According to r2SCAN+U, Pr2NiO4 (I4/mmm) has an E_f(V_O) at the surface of 5.19 eV. According to r2SCANh, GaTi8Nb8Sb7O48 (P1) has a calculated band gap including spin-orbit coupling of 3.29 eV, a crystal density of 5.30 g/cm3 and an E_compound − E_competing phases of 31 meV/atom. At the r2SCAN level, Hf4TaN4 (I4/m) shows an E_form of -1.63 eV per atom. According to r2SCAN, YPdAg (Cmcm) has a net spin moment of 0.00 μB per atom. According to r2SCAN, Ca2ZnO3 (Cmc21) has a high-frequency dielectric constant ε_∞ (r2SCAN) of 3.41. According to r2SCAN, spinel CdIn2Se4 (Fd-3m) has a shear elastic modulus of 19 GPa and a Young modulus of 52 GPa. According to r2SCAN+rVV10, against HSE06's band edges, a Si substitutional on S in moly disulfide (P63/mmc) (remark: relaxed again to a volume 9% larger than its try's) has an E_A − E_V of 0.26 eV and a deepest defect level measured from the nearest band edge of 0.35 eV. According to PBEsol, ScZr3N4 (Pm-3m) has an average volume per atom of 11.6 A^3/atom. At the r2SCAN level, the (10-2) surface of La2Pt4B (P21/m) shows a workfunction of 3.24 eV. At the r2SCAN level, terbium orthotantalate (C2/c) shows an average volume per atom of 12.4 A^3/atom. According to r2SCAN, BeAlB (F-43m) has an E_form of -0.09 eV per atom. According to r2SCAN+rVV10, Zr3Tc2In (P4/mmm) has an elongation of the Wulff shape of 1, a flatness of the crystal's equilibrium form of 1.318, a Wulff area ratio A_{hkl}/A_total for the dominant form of 23 %, an average surface energy γ_avg of the Wulff particle of 2.15 J/m2, a formation energy at a particle size of 5 nm of -0.138 eV per atom and a Wulff shape sphericity Ψ of 0.94.